Computed values

According to optB88-vdW//rev-vdW-DF2, the reaction Cu(CH3)* → Cu* + CH3* on Al/Cu-terminated η2-CuAl(001) (axes b < c < a) (remark: this method puts whole depositions too far uphill) has a reaction energy relative to isolated adsorbed species, without coadsorbate interactions of 0.00 eV.
At the RPBE//rev-vdW-DF2 level, the reaction RhCp(CO)2* → Rh(cyclo[CCHCHCHCH])(CO)2* + H* on Rh(211) precovered with 7.9 NH per nm² (1.78 nm² cell) (remark: the barrier may be too low, as DFT didn't follow the whole path; DFT didn't follow the whole path; the saddle is mainly another motion than the bond's breaking) shows an apparent activation barrier, referenced to the gas-phase reactant of 0.55 eV.
According to rev-vdW-DF2, the reaction CH3OH* → CH3O* + H* on Mo(321) precovered with 6.3 I per nm² (1.11 nm² cell) (remark: not checked against measurements) has a reaction energy relative to isolated adsorbed species, without coadsorbate interactions of -1.24 eV.
At the transition-state theory on RPBE//r2SCAN+rVV10 level, the etch step (*CH2)SiF(CH3)2 + H2O(g) → *CH3 + SiF(CH3)2(OH)(g) (H2O breaking the last Si-C back bond) on α-cristobalite SiO2(101) at a single-silanol coverage of 4.9 groups/nm² (A_cell = 1.63 nm²) (remark: r2SCAN+rVV10 missed its lab check on barriers) shows a log10(r/s⁻¹) for barrier crossing per vacant site from the gas at 1 Torr and 25 °C of -30.2, a log10(r/s⁻¹) for barrier crossing per vacant site from the gas at 1 Torr and 250 °C of -16.2, a log10(r/s⁻¹) for barrier crossing per vacant site from the gas at 1 Torr and 600 °C of -8.6, a decadic logarithm of the barrier-crossing rate constant in s⁻¹ from the adsorbed state at 25 °C of -23.4 and a decadic logarithm of the barrier-crossing rate constant in s⁻¹ from the adsorbed state at 250 °C of -7.8.
At the ωB97X-D3(BJ) level, the SiH2I2 + SiH(CH3)3 → SiH3I + SiI(CH3)3 ligand-exchange transition state in the gas phase (singlet-state reaction) shows a d(Si–I) of the breaking bond of 2.85 Å, a MBO of the breaking Si–I bond of 0.53, a d(Si–H) of the breaking bond of 1.76 Å, a MBO of the breaking Si–H bond of 0.32, a Si-H distance (forming bond) of 1.52 Å and a Mayer bond order (MBO) of the Si–H bond being formed of 0.59.
At the PBEsol on HSE06 geometries level, cobalt on the aluminum site (Co_Al) in alpha-aluminum oxide (charge -2, spin 1, about C3 symmetry, nucleus: O with 3 Al at 1.78 to 1.90 Å and 1 Co at 2.18 Å, 2.18 Å from the atom with the most spin, mean of 3 alike) shows an isotropic hyperfine interaction with the oxygen-17 nucleus of -20.7 MHz, a uniaxial hyperfine constant b of the oxygen-17 nucleus (A∥ = a + 2b) of -3.44 MHz, a ¹⁷O quadrupolar coupling constant CQ of 2.28 MHz and a net unpaired spin inside the atomic Voronoi polyhedron of 0.033 electrons.
At the PBE0-D3(BJ)//ωB97X-D3(BJ) (ωB97X-V for some structures) level, the gas-phase oxidative addition of SiHCl3 to Ru(C6H6) to form RuH(SiCl3)(C6H6) (remark: the same calculation in ωB97M-V missed its lab check on transition metals' reaction enthalpies; an atom bridges the metal and another atom in the product) shows a heat of reaction ΔH at 298 K of -250.8 kJ mol⁻¹.
At the r2SCAN meta-GGA level, molybdenum interstitial in amorphous Sc2O3 (total charge +2, EF halfway between the band edges, sample mean over cells with the metal at each cell's lowest-energy site) (remark: not checked against measurements; a learned potential made the glass; charge or spin leaves the guest in some cells) shows an E_sol (ref. bulk Mo) of 0.96 eV and a solution energy relative to a free Mo atom of -4.66 eV.
According to HSE06 hybrid DFT, arsenic on the oxygen site (As_O) in monoclinic zirconium dioxide in No. 14 (O_3c site, defect charge +5, As relaxed to an interstitial-like position next to the vacated site) has an arsenic–zirconium separation (2nd closest Zr atom neighbouring As or its initial position) of 3.00 Å, a k_stretch(As–Zr) for the 2nd nearest Zr neighbouring As or its starting site of 6.1 eV/Å², a distance r(As–Zr) to the 3rd nearest of the Zr atoms adjacent to As or to its site before relaxation of 3.19 Å, an As–Zr bond-stretching force constant (3rd closest Zr atom among the neighbours of As and of its original site) of 3.4 eV/Å², an As–O distance (6th nearest O among the neighbors of As and of its original site) of 3.20 Å and an As–O stretching force constant for the 6th nearest O among the neighbors of As and of its initial site of -0.9 eV/Å².
At the r2SCAN+rVV10 level, the etch step (*N)2(*NH)Si(OCH3) + HCl(g) → (*N)2(*NH)SiCl + CH3OH(g) (HCl replacing OCH3) on (0001) surface of β-Si3N4 terminated by NH2 (6.0 nm⁻²) and NH (6.0 nm⁻²) (A_cell = 1.50 nm²) (remark: a proton is already shared or passed in the adsorbed state) shows a zero-point energy correction to the adsorption energy prior to reaction of 0.13 eV.
According to r2SCAN meta-GGA, a Zn atom (bonded to 4 O; 3.63 Å from the defect) at an O vacancy (charge +2; the missing O was bonded to 1 In, 1 Ga and 2 Zn; nearest metals Ga at 2.0 Å, Zn at 2.1 Å, Zn at 2.5 Å, In at 2.7 Å and Ga at 3.5 Å) in amorphous In-Ga-Zn oxide (In:Ga:Zn = 1:3:2) (remark: not checked against measurements; a learned potential made the glass; includes a lasting rearrangement of the glass; without the cell's charged background, about 0.2 eV higher per unit of positive charge; with the core hole its sign may differ) has a Zn 1s binding energy shift in the initial-state approximation, relative to the Zn mean in the pristine film of -0.70 eV and a defect-induced initial-state shift in the Zn 1s binding energy of the same atom of -0.24 eV.
According to r2SCAN+rVV10 on rev-vdW-DF2 geometries, an ordered monolayer of the phosphonic acid C8H19O3P (R-PO(OH)2 → RPO3H* + ½ H2, R = octyl) on adsorbate-free Cu(110) surface (1-molecule cell, 3.72 molecules/nm²) (remark: not checked against measurements; a thicker slab binds a little more weakly) has an average reaction energy per adsorbate (uncoated surface and gas as reference, negative = favourable) of -2.93 eV.
According to HSE06 on r2SCAN geometries, indium interstitial in amorphous La2Si2O7 (total charge +2, EF halfway between the band edges, sample mean over cells with the metal at each cell's lowest-energy site) (remark: not checked against measurements; a learned potential made the glass) has a solution energy relative to a free In atom of -1.16 eV.
According to r2SCAN+rVV10//rev-vdW-DF2, SiH3N(CH3)2* → SiH2N(CH3)2* + H* on Si-terminated IrSi(011) (b < a < c) with 7.6 Cl nm⁻² preadsorbed (slab cell with a surface area of 1.57 nm²) (remark: the same calculation in rev-vdW-DF2 missed its lab check on clean surfaces' barriers; the layer rearranges into a higher form than its reference, and a lower one may exist; it binds differently on the clean surface; the clean surface's value is doubtful) has a TS energy shift, covered minus clean surface, gas-referenced of 1.62 eV.
According to HISS, H_O in a-InWO (In:W = 14:1) (averaged over sites) (remark: a learned potential made the glass; not checked against measurements; leaves out levels buried in the valence band, so may be too shallow; some of its traps are shallow in r2SCAN, and may ionise in a larger cell) has an occupied Kohn–Sham defect level relative to the CBM, q = -1 of -1.06 eV.
According to B3LYP-D4/C-PCM, the first transition state in the aqueous cleavage of the Si-O bond of Si(NH2)3-OSiH3 (a cluster model of silicon oxynitride) by HF with H3PO4 (3 further explicit waters, etchant at 1 mol/L, its parts already together, associative path; at this point: Si-F forms and H transfer) has a distance between the central Si and the leaving O of 1.642 Å, an absolute value of the imaginary frequency of 129 1/cm, a Si-F distance (forming bond) of 2.454 Å and an angle between the forming bond and the leaving-group bond of 175 °.